Calculated properties

According to PBEsol on r2SCAN geometries, ruthenium diffusion via vacancies in Ti₂CN in I4₁/amd, No. 141 (ordered alloy, substitutional on the Ti site, paired with a Ti vacancy) (remark: not checked against measurements) has an Eb(solute–vacancy), with Eb > 0 for attraction of 0.30 eV.
According to RPBE on r2SCAN geometries, molybdenum diffusion via vacancies in RuAl in Pm3̄m, No. 221 (occupying the Al lattice site, associated with a missing Al atom) (remark: not checked against measurements; the vacancy wasn't relaxed in its final electronic state) has an Eb(solute–vacancy), with Eb > 0 for attraction of 0.00 eV.
At the PBEsol on r2SCAN geometries level, manganese diffusion via vacancies in NiAl in Pm3̄m, No. 221 (occupying the Ni lattice site, associated with a missing Ni atom) (remark: not checked against measurements) shows an Eb(solute–vacancy), with Eb > 0 for attraction of 0.03 eV.
According to optB86b-vdW on r2SCAN geometries, silver diffusion via vacancies in TaSi₂ in P6₂22, No. 180 (occupying the Si lattice site, associated with a missing Si atom) (remark: not checked against measurements) has an Eb(solute–vacancy), with Eb > 0 for attraction of 0.03 eV.
According to DFT (r2SCAN), ruthenium diffusion via vacancies in Ta₂AlC in P6₃/mmc, No. 194 (occupying the Al lattice site, associated with a missing Al atom) (remark: not checked against measurements; the host rearranges differently round the pair and the lone vacancy) has an Eb(solute–vacancy), with Eb > 0 for attraction of 0.02 eV.
According to RPBE on r2SCAN geometries, ruthenium diffusion via vacancies in ZrC in Fm3̄m, No. 225 (occupying the C lattice site, associated with a missing C atom) (remark: not checked against measurements) has an Eb(solute–vacancy), with Eb > 0 for attraction of 0.61 eV.
At the optB86b-vdW on r2SCAN geometries level, silver diffusion via vacancies in Ti₂N in P4₂/mnm, No. 136 (occupying the Ti lattice site, associated with a missing Ti atom) (remark: not checked against measurements; the host rearranges differently round the pair and the lone vacancy) shows an Eb(solute–vacancy), with Eb > 0 for attraction of 0.84 eV.
According to optB86b-vdW on r2SCAN geometries, Al migration by the vacancy mechanism in NbC in Fm-3m (on C's site, paired with a vacancy of C) (remark: not checked against measurements) has an Eb(solute–vacancy), with Eb > 0 for attraction of -0.09 eV.
At the optB86b-vdW on r2SCAN geometries level, titanium diffusion via vacancies in CoSi₂ in Fm3̄m, No. 225 (occupying the Co lattice site, associated with a missing Co atom) (remark: not checked against measurements) shows an Eb(solute–vacancy), with Eb > 0 for attraction of 1.29 eV.
At the optB86b-vdW on r2SCAN geometries level, tungsten diffusion via vacancies in Ti₃SiC₂ in P6₃/mmc, No. 194 (occupying the Si lattice site, associated with a missing Si atom) (remark: not checked against measurements) shows an Eb(solute–vacancy), with Eb > 0 for attraction of 0.01 eV.
According to DFT (r2SCAN), silver diffusion via vacancies in WSi₂ in I4/mmm, No. 139 (occupying the W lattice site, associated with a missing W atom) (remark: not checked against measurements; may not be converged with the cell's size) has an Eb(solute–vacancy), with Eb > 0 for attraction of 0.40 eV.
According to DFT (r2SCAN), silver diffusion via vacancies in ZrN in Fm3̄m, No. 225 (occupying the N lattice site, associated with a missing N atom) (remark: not checked against measurements) has an Eb(solute–vacancy), with Eb > 0 for attraction of 0.05 eV.